First-principles data

We ran ωB97M-V/C-PCM//B3LYP-D4 on the splitting in aqueous solution, by the F⁻ anion with the NH4⁺ cation, of the Si–N bond in the Si(OH)3-NHSi(OH)3 cluster used to model silicon nitride (3 additional explicit water molecules, 1 M preassociated etchant, associative pathway) (remark: this method missed its lab check) and found that its ΔG(separated reactants → product complex) at 25 °C is -24.1 kJ mol⁻¹. We ran r2SCAN-D4/SMD//B3LYP-D4 on the aqueous cleavage of the Si-N bond of Si(OH)2F-NHSiH3 (a cluster model of silicon nitride) by HF2⁻ with NH4⁺ (3 further explicit waters, etchant at 1 mol/L, its parts already together, associative path) (remark: this method missed its lab check) and found that its ΔG(separated reactants → product complex) at 25 °C is -43.1 kJ mol⁻¹. We ran ωB97M-V/C-PCM//B3LYP-D4 on the aqueous cleavage of the Si-Ge bond of Si(OH)2-Ge on an edge of a ten-atom cage cut from silicon and capped with H, as on a (100) face, with Si elsewhere (a cluster model of SiGe) by HF2⁻ (3 extra explicit H2O, [etchant] = 1 M, associative pathway) (remark: this method missed its lab check) and found that its ΔG(separated reactants → product complex) at 25 °C is -74.2 kJ mol⁻¹. When H$_3$PO$_4$-induced splitting of SiF$_3$-OSi(OH)$_3$ (SiO$_2$ model cluster) at its Si–O bond with H$_3$O⁺ as co-reactant under aqueous conditions (microsolvated by 3 additional H2O, c(preassociated etchant) = 1 mol/L, associative path) is calculated with r2SCAN-D4/SMD//B3LYP-D4 (remark: this method missed its lab check), the ΔG(separated reactants → product complex) at 25 °C is 29.5 kJ mol⁻¹. When HF-induced Sn–O bond scission in SnF$_3$-OSi(OH)$_3$ (a cluster representing tin silicate) in water (3 additional explicit water molecules, 1 M etchant, pathway in which the metal first binds the incoming group) is calculated with LC-ωPBE-D3(BJ)/SMD//B3LYP-D4 (remark: this method missed its lab check; includes the metal's uptake of water; the metal may hold too few waters; forms with a further bridge, which can be much lower, were left out), the ΔG(separated reactants → product complex) at 25 °C is -121.5 kJ mol⁻¹. We ran ωB97M-V/SMD//B3LYP-D4 on the aqueous cleavage of the B-O bond of BF2-OSi(OH)3 (a cluster model of borosilicate glass) by HF (3 further explicit waters, etchant at 1 mol/L, associative path) (remark: this method missed its lab check) and found that its ΔG(separated reactants → product complex) at 25 °C is -42.1 kJ mol⁻¹. We ran ωB97M-V/C-PCM//B3LYP-D4 on aqueous-phase scission of the silicon–germanium bond in SiH$_2$(GeH$_3$)-GeH$_3$ (a molecular model for SiGe) by the F⁻ ion (1 extra explicit H2O, 1 M etchant, associative mechanism) (remark: this method missed its lab check; with so few waters the separated reactants lie too high, so the etchant seems too reactive) and found that its ΔG(separated reactants → product complex) at 25 °C is -67.9 kJ mol⁻¹. We ran PBE0-D3(BJ)/SMD//B3LYP-D4 on the aqueous cleavage of the In-O bond of In(OH)2(H2O)-OZn(OH)(H2O)2 (a cluster model of an oxide of In, Ga, Zn or Sn, such as IGZO or ITO) by oxalic acid (3 additional explicit water molecules, 1 M etchant, pathway in which the metal first binds the incoming group) (remark: this method missed its lab check; a structure keeps a stray imaginary mode; includes the metal's uptake of water; the metal may hold too few waters; forms with a further bridge, which can be much lower, were left out) and found that its ΔG(separated reactants → product complex) at 25 °C is -82.2 kJ mol⁻¹.